{"compound": "clean C54-TiSi2(001)", "system": "surface Ti atom (bonded to 8 Si, and to S of the adsorbate; level with the adsorbate-free surface's top heavy atom) beside intact adsorbed COS, adsorption density 0.64 nm⁻²", "method": "r2SCAN+rVV10", "remark": "the thin slab distorts; the surface is metastable, as it has a lower form; partly dissociated, with a bond stretched by over 18%", "minimum bond distance r_min(Ti–Si) [Å]": 2.55, "largest bond length d(Ti–Si) [Å]": 2.94, "Ti–S bond length to the adsorbate [Å]": 2.53}